{"formula": "normal As–As bond plus one extra S atom near the interface of Al2O3 with As-terminated In0.5Ga0.5As(001)", "case": "top interface Al2O3/In0.5Ga0.5As(001) with As termination, no. 1, 1.2 Å on the In0.5Ga0.5As side", "xc": "HSE06", "remark": "one site in one model; the passivant doesn't stay bonded at the defect", "net spin moment (charge state +2) [μB]": 0.00, "length of the S atom's shortest bond, to Al (charge state +2) [Å]": 2.318, "intrinsic atomic orbital (IAO) charge of the S atom (charge state +2) [e]": -0.36}
{"formula": "O_i near the m-HfO2(001)/a-SiO2 interface", "case": "5.1 Å into the monoclinic HfO2 from interface 2, bonded to 3 Hf + 1 O at charge +2, bonded to 3 Hf at charge -2", "xc": "HSE06", "remark": "one site in one model; the defect moves or rebonds away from this site", "net spin moment (charge state -2) [μB]": 0.00, "length of the O atom's shortest bond, to Hf (charge state -2) [Å]": 2.035, "intrinsic atomic orbital (IAO) charge of the O atom (charge state -2) [e]": -0.74}
{"formula": "an O vacancy near the interface of HfO2 on GaN(0001)", "case": "0.8 Å into the amorphous HfO2 from interface 1, the Ga face, (0001), of GaN against HfO2, at a site bonded to 1 Ga + 2 Hf", "xc": "HSE06", "remark": "one site in one model", "net spin moment (charge state -2) [μB]": 0.00, "shortest distance across the vacancy, Ga-Hf (charge state -2) [Å]": 2.77}
{"formula": "V_O near the orthorhombic HfO2(100)/amorphous Al2O3 interface", "case": "distance into orthorhombic HfO2 from interface 2: 2.8 Å, site with 4 Hf bonds", "xc": "HSE06", "remark": "one site in one model", "net spin moment (charge state -1) [μB]": 1, "shortest distance across the vacancy, Hf-Hf (charge state -1) [Å]": 3.12, "largest Hirshfeld spin of one atom, on Hf (charge state -1) [μB]": 0.23}
{"formula": "substitutional nitrogen on the carbon site in the vicinity of the polar-face 4H-SiC/SiO2 interface", "case": "4H-SiC(0001)/SiO2, Si face, interface 1, 3.9 Å inside the SiC, site coordination 4 Si", "xc": "HSE06", "remark": "one site in one model", "net spin moment (charge state -1) [μB]": 0.00, "length of the N atom's shortest bond, to Si (charge state -1) [Å]": 1.791, "intrinsic atomic orbital (IAO) charge of the N atom (charge state -1) [e]": -1.04}
{"formula": "interstitial H near the GeO2/Ge(110) interface", "case": "depth 7.7 Å in Ge (interface 1), bonded to 2 Ge in charge state +1 and to 1 Ge in charge state -1", "xc": "HSE06", "remark": "one site in one model", "net spin moment (charge state +1) [μB]": 0.00, "length of the H atom's shortest bond, to Ge (charge state +1) [Å]": 1.666, "intrinsic atomic orbital (IAO) charge of the H atom (charge state +1) [e]": -0.09}
{"formula": "silicon dangling bond bonded to three N with Sb substituted for the silicon atom, near the interface of Si3N4 on the polar faces of GaN", "case": "interface 2 between GaN (N face, (000-1)) and amorphous Si3N4, 5.1 Å into the Si3N4", "xc": "HSE06", "remark": "one site in one model", "net spin moment (charge state +2) [μB]": 0.00, "length of the Sb atom's shortest bond, to N (charge state +2) [Å]": 1.983, "intrinsic atomic orbital (IAO) charge of the Sb atom (charge state +2) [e]": 1.24}
{"formula": "an O vacancy with added F near the interface of Hf0.5Zr0.5O2/SiO2 on Si(001)", "case": "0.1 Å into the amorphous SiO2 from interface 2, the first interface of SiO2 with Hf0.5Zr0.5O2", "xc": "HSE06", "remark": "one site in one model", "net spin moment (charge state +1) [μB]": 0.00, "length of the F atom's shortest bond, to Zr (charge state +1) [Å]": 2.038, "intrinsic atomic orbital (IAO) charge of the F atom (charge state +1) [e]": -0.48}